First-principles data

a-SiO2 between two W(110) contacts (1.8 extra O/nm²), La on Si's site (3.0 Å into the amorphous SiO2 from the electrode's outer plane; nearest its centre are La at 0.0 Å, O at 2.2 Å and O at 2.4 Å) in a stack; PBEsol on r2SCAN geometries (remark: atoms' shifts narrowly missed their lab check; one small model of the interface; the stack has a lower, rebuilt form; includes a wider rearrangement of the stack; atoms move off their sites); defect-induced W 4f BE shift in the initial-state approximation (one atom, 3.5 Å from the defect center) -0.47 eV; defect-induced W 4f BE shift in the initial-state approximation (one atom, 3.6 Å from the defect center) 0.34 eV; defect-induced O 1s BE shift in the initial-state approximation (one atom, 3.6 Å from the defect center) 0.23 eV; defect-induced Si 2p BE shift in the initial-state approximation (one atom, 3.7 Å from the defect center) 0.40 eV